GGA-PBEsol gives intermetallic GaMnIr2 [P4/mmm] a polycrystalline longitudinal sound velocity of 4.905 km s⁻¹, a speed of sound (shear waves, polycrystal) of 2.374 km s⁻¹ and a Debye temperature ΘD from the average sound velocity of 332.9 K. GGA-PBEsol predicts that intermetallic Fe5GaPb2 [I4/mmm] has a polycrystalline longitudinal sound velocity of 4.086 km s⁻¹, a speed of sound (shear waves, polycrystal) of 2.042 km s⁻¹ and a Debye temperature ΘD from the average sound velocity of 278.9 K. MACE-MPA-0 (machine-learned potential) gives full-Heusler TiRu2Al a polycrystalline longitudinal sound velocity of 6.475 km s⁻¹, a speed of sound (shear waves, polycrystal) of 3.599 km s⁻¹ and a Debye temperature ΘD from the average sound velocity of 492.3 K. GGA-PBEsol predicts that ordered Hf0.5Zr0.5TiAs [Cmcm] has a polycrystalline longitudinal sound velocity of 5.503 km s⁻¹, a speed of sound (shear waves, polycrystal) of 3.024 km s⁻¹ and a Debye temperature ΘD from the average sound velocity of 390.2 K. SevenNet-l3i5 (machine-learned potential) gives Ti3Pt [Pm-3n] a polycrystalline longitudinal sound velocity of 4.940 km s⁻¹, a speed of sound (shear waves, polycrystal) of 2.160 km s⁻¹ and a Debye temperature ΘD from the average sound velocity of 287.9 K. GGA-PBEsol gives intermetallic LiVPtZn [F-43m] a polycrystalline longitudinal sound velocity of 5.016 km s⁻¹, a speed of sound (shear waves, polycrystal) of 2.665 km s⁻¹ and a Debye temperature ΘD from the average sound velocity of 375.9 K. GFN1-xTB (tight binding) predicts that intermetallic Rh7Ag [Fm-3m] has a polycrystalline longitudinal sound velocity of 4.571 km s⁻¹, a speed of sound (shear waves, polycrystal) of 2.033 km s⁻¹ and a Debye temperature ΘD from the average sound velocity of 278.1 K. GGA-PBEsol gives Fe3C2 (iron carbide) [Cmcm] a polycrystalline longitudinal sound velocity of 7.598 km s⁻¹, a speed of sound (shear waves, polycrystal) of 3.710 km s⁻¹ and a Debye temperature ΘD from the average sound velocity of 613.4 K. GGA-PBEsol predicts that intermetallic MoRhNi2 [P4/mmm] has a polycrystalline longitudinal sound velocity of 6.089 km s⁻¹, a speed of sound (shear waves, polycrystal) of 3.004 km s⁻¹ and a Debye temperature ΘD from the average sound velocity of 434.5 K. r²SCAN gives intermetallic Co2PdPtFe8 [C2/m] a polycrystalline longitudinal sound velocity of 5.184 km s⁻¹, a speed of sound (shear waves, polycrystal) of 2.447 km s⁻¹ and a Debye temperature ΘD from the average sound velocity of 354.1 K. HSE gives Pt7Ni [Fm-3m] (remark: doubtful) a polycrystalline longitudinal sound velocity of 4.415 km s⁻¹, a speed of sound (shear waves, polycrystal) of 2.040 km s⁻¹ and a Debye temperature ΘD from the average sound velocity of 278.7 K. MEAM (force field) gives CrMn2Fe [Fm-3m] (remark: doubtful: the cell is unstable against strain in DFT) a polycrystalline longitudinal sound velocity of 5.768 km s⁻¹, a speed of sound (shear waves, polycrystal) of 3.024 km s⁻¹ and a Debye temperature ΘD from the average sound velocity of 438.4 K.